Compound & Space group & Functional & Remark & Total magnetic moment per atom [μB/atom] \\
\hline
CdZn4Te4S & Imm2 & r2SCAN & - & 0.0 \\
C15 HfNi2 & Fd-3m & PBEsol & - & 0.0 \\
Sc2Ti2N3 & C2/m & r2SCAN & - & 0.0 \\
2H-WSe2 & P63/mmc & r²SCAN+D4 & - & 0.0 \\
Mg2TiO4 & P4122 & r2SCAN & - & 0.0 \\
V2B3 & Cmcm & r²SCAN+rVV10 & - & 0.0 \\
TbSe2 & P4/nmm & r2SCAN & 4f moments left out & 0.0 \\
LaPdBi & F-43m & r²SCANh & - & 0.0 \\
SnTe & Pnma & rev-vdW-DF2 & - & 0.0 \\
Zn3BeO4 & I-42m & HSE06+D3 & - & 0.0 \\
RhW7S16 & Amm2 & rev-vdW-DF2 & - & 0.0 \\
Ta3Ga & Cmcm & r2SCAN & - & 0.0 \\
ThRuAsN & P4/nmm & r2SCAN & - & 0.0 \\
Cu2Se3 & C2/c & HSE06 & - & 0.0 \\
Hf3Ru3SiP2 & P-62m & r2SCAN & - & 0.0 \\
Ga8Sb7N & F-43m & r²SCAN+rVV10 & - & 0.0 \\
half-Heusler TaRuSb & - & r²SCAN+rVV10 & - & 0.0 \\
K3BiO3 & I-43m & HSE06+D3 & - & 0.0 \\
VW3 & Fm-3m & PBEsol & - & 0.0 \\
Bi10Se3 & R-3m & r²SCAN+rVV10 & - & 0.0 \\
Zr2Co2Pb & P4/mbm & r2SCAN & - & 0.0 \\
Ta4AlC3 & P63/mmc & PBEsol & - & 0.0 \\
Rh2In3 & P-3m1 & r2SCAN & - & 0.0 \\
YB5O9 & P21/c & r2SCAN & - & 0.0 \\